Simulation summary

DFT-r2SCAN gives SrRh2Al3 (Cmcm) a B0 of 100 GPa. DFT-r2SCAN gives Ni3Zn (Pm-3m) a net magnetic moment μ of 0.37 μB/atom. DFT-r2SCAN predicts that the (010) surface of Cu2ZnSiSe2S2 (Pc) has an E_vac − E_VBM of 5.28 eV. DFT-r2SCAN predicts that the CuAuAl2O4(10-10) surface (P-6m2) has an E_surf of 1.10 J/m^2.